DFT results

| crystal | space group | theory | result |
|---|---|---|---|
| MgPd4In | Cmmm | DFT (r2SCAN) | modulus of the indium nuclear quadrupole coupling e²Qq/h 10.8 MHz; highest-frequency In NQR line 1.75 MHz |
| Nb₄W₂Ga₃C₃ | C2/c | DFT (r2SCAN) | mean Bader basin volume V_Bader of Nb 13.4 Å3; mean Bader basin volume V_Bader of W 14.9 Å3; mean Bader basin volume V_Bader of Ga 17.8 Å3; mean Bader basin volume V_Bader of C 10.3 Å3 |
| In2GaI5 | Cm | r2SCAN+rVV10 | ΔEf -0.47 eV/atom |
| SrLa₄Te₅ | C2/m | r2SCAN+rVV10 | Sr-4d N(EF) per eV per Sr atom 0.29; La-5d N(EF) per eV per La atom 0.93; La-4f N(EF) per eV per La atom 0.21; Te-5s N(EF) per eV per Te atom 0.003; Te-5p N(EF) per eV per Te atom 0.060 |
| Cr5Ga | Cmmm | DFT (r2SCAN) | elastic stiffness constant C11 266 GPa; elastic stiffness constant C12 10.4 GPa; elastic stiffness constant C13 48.5 GPa; elastic stiffness constant C22 267 GPa; elastic stiffness constant C23 40.7 GPa; elastic stiffness constant C33 267 GPa |
| FeInAlF6 | C2 | r2SCAN+U shifted to the HSE06 gap | refractive index nc at 589 nm 1.59; b-axis refractive index at 589 nm 1.61; refractive index along the a axis at 589 nm 1.61 |
| GdMnGe₂O₇ | Cmme | r2SCAN+U | Pugh's ductility index (B/G) 2.09; longitudinal speed of sound 6.32 km s⁻¹; transverse elastic wave velocity vt 3.42 km s⁻¹; mean sound speed 3.81 km s⁻¹; θ_Debye 503 K; minimal lattice thermal conductivity (k_min) 1.4 W m-1 K-1 |
| C₃₂H₁₆F₁₂N₆O₄S₈Zn | P1̄ | r2SCAN+rVV10 | hull distance 341 meV per atom; crystal binding energy relative to isolated atoms 4.94 eV/atom; crystal density 1.91 g/cm3 |